Compound, Space group, System, Functional, Remark, Result, experimental value
aqueous-phase [Cu(C₄H₅NO₄)(H₂O)]−, -, "T-shaped, singlet, ligand bound by 1 amine N and 1 carboxyl O; ligand, in any protonation state: L-aspartate", ωB97M-V/SMD//B3LYP-D4 with 12 explicit outer waters, -, sum of IAO charges on the outer-shell water molecules -0.34 e, -
amorphous InGaZnO₄ with 6.9 OH/nm², -, "reaction O-H* + SiMe3(NMe2) → O-SiMe3* + HNMe2 (SiMe3(NMe2) = (dimethylamino)trimethylsilane), 1.16 nm² cell, gas at 10 Pa", transition-state theory on optB88-vdW//r²SCAN+rVV10, r2SCAN+rVV10 missed its lab check on sticking probabilities; one patch of a glass that a learned potential made; the slab has a lower form, "log₁₀ of the net reaction rate per surface site (s⁻¹) at 150 °C, side reactions ignored 1.9; log₁₀ of the net reaction rate per surface site (s⁻¹) at 250 °C, side reactions ignored 1.0; log₁₀ of the net reaction rate per surface site (s⁻¹) at 350 °C, side reactions ignored 0.5; log₁₀ of the net reaction rate per surface site (s⁻¹) at 450 °C, side reactions ignored 0.1", -
Al₂O₃ on (110)-oriented In₀.₅Ga₀.₅As, -, "As atom (bonded to 1 H at 1.52 Å, 2 Ga at 2.48 to 2.56 Å and 1 In at 2.67 Å; 1.1 Å into the In0.5Ga0.5As from the interface) in a stack", HSE06, one small model of the interface; the alloy is an ordered stand-in, ground-state As partial charge from intrinsic atomic orbitals -0.12 e, -
PtSi, Pnma, "(010) surface, axes: 5.7 × 3.6 × 6.0 Å", rev-vdW-DF2, not checked against measurements, work function 5.1 eV, PtSi (Pnma): work function 5.4 eV (approximate mid-value of reported values)
gas-phase dissociation MoCp(NH2)⁺ → MoCp⁺ + NH2, -, -, ωB97M-V//ωB97X-D3(BJ), not checked against measurements, E_diss at 0 K 3.99 eV, -
(110)-oriented silicon with hydrogen surface termination outside the reaction site, -, "band of the antisymmetric Ge-H stretch of GeH3 bonded to Ge (one mode per cell) at the reacting site before the step GeH3* → GeH* + H2(g) (at two bonded surface atoms (Ge-GeH3 and Ge-H)), 1.3 nm² cell", rev-vdW-DF2, not checked against measurements, I_IR per cell (E ⊥ surface) 0.1 km/mol, -
hcp Ru asymmetric 64° GB (8 9̄ 1 12)/(3 2 5̄ 1̄8) with interstitial C, -, "site ranked 55 of 106 from the most stable by a learned potential, 0.8 solute atoms per nm²", PBEsol, not checked against measurements, "segregation energy, E_seg = E(segregated) − E(most stable site in bulk Ru) -0.68 eV", -
orthorhombic NiAl₃, Pnma, "antisite Ni on the Al sublattice, site of multiplicity 4 and symmetry .m.", r2SCAN, -, point-defect relaxation volume from a 128-site supercell calculation -3.6 Å^3; Bader charge of the Ni antisite atom -0.88 e, -